First-principles data

HfSSe (space group P-3m1, #164)
functional: r²SCAN+D3(BJ)
remark: without LO-TO splitting
highest-frequency Γ mode without LO–TO splitting: 321 1/cm

HfPtNi2 (space group P4/mmm, #123)
functional: BEEF-vdW
remark: without LO-TO splitting
highest-frequency Γ mode without LO–TO splitting: 221 1/cm

Te2SeSO8 (space group Cm), +3% biaxial strain in the (010) plane
functional: DFT (PBEsol)
remark: without LO-TO splitting
highest-frequency Γ mode without LO–TO splitting: 935 1/cm

CaMgZn2In (space group I-4m2, #119), in the CaMgZn2Al lattice
functional: HSE03
remark: without LO-TO splitting
highest-frequency Γ mode without LO–TO splitting: 251 1/cm